First-principles data

| Formula | Case | Functional | Remark | Result |
|---|---|---|---|---|
| otherwise clean Si(001)-2×1 under +3.0% in-plane strain | reaction H* + H* → H2(g) (recombinative desorption) at neighbouring atoms of two dimers in one row (Si-H and Si-H), 2.51 nm² cell | RPBE//r2SCAN+rVV10 | r2SCAN+rVV10 missed its lab check on barriers; a bare dimer is flat rather than buckled in some state; on this stretched face a flat dimer may be lower | activation barrier 2.01 eV; reverse barrier from the adsorbed products 0.27 eV |
| methylated amorphous SiO2 (a model of SiOCH), with 2.8 Si-CH3 and 1.4 OH per nm² | reaction O-H* + AlMe2(OiPr) → O-AlMe(OiPr)* + CH4 (AlMe2(OiPr) = isopropoxodimethylaluminium), 1.45 nm² cell | r2SCAN+rVV10 | this method missed its lab check on barriers; one patch of a glass that a learned potential made; the slab may have a lower form | activation barrier from the adsorbed state 0.71 eV; apparent barrier (transition state vs. separated reactants) -0.75 eV |
| amorphous Si3N4, surface groups: 4.3 NH2/nm² + 4.3 NH/nm² | reaction N-H* + SiMe2Cl2 → N-SiMe2Cl* + HCl (SiMe2Cl2 = dichlorodimethylsilane), 1.16 nm² cell | ωB97M-V//r2SCAN+rVV10 | r2SCAN+rVV10 missed its lab check on barriers; its edge-sharing tetrahedra may be unusually reactive; one patch of a glass that a learned potential made; the slab has a lower form | activation barrier from the adsorbed state 0.64 eV; apparent barrier (transition state vs. separated reactants) -0.05 eV |
| Si0.5Ge0.5(100)-(2×1), with one F on each dimer atom | etch step (*Ge)2(*SiF)GeF + HF(g) → (*Ge)2GeF2 + *SiHF (HF breaking the Ge-Si dimer bond), 1.22 nm² cell | RPBE//r2SCAN+rVV10 | r2SCAN+rVV10 missed its lab check on barriers; one random arrangement of the alloy | activation energy from the adsorbed state 1.44 eV; energy of the transition state relative to the isolated reactants 1.43 eV; activation barrier in the reverse direction 1.65 eV |